Computed values

r2SCAN+rVV10 run on α-cristobalite SiO2(101) with 4.9 single silanols per nm², band of the symmetric C-H stretch of CH3 bonded to Ga (2 modes per cell) at the reacting site after the step Hf-O-H* + GaMe3 → Hf-O-GaMe2* + CH4 (earlier: HfCl4 binds at O-H and loses Cl as HCl, then H2O replaces the grafted group's Cl with OH, releasing HCl (three times)), 1.6 nm² cell (remark: not checked against measurements; the product may have lower forms) finished: infrared intensity I_⊥ (per cell, field perpendicular to the surface plane) = 12 km/mol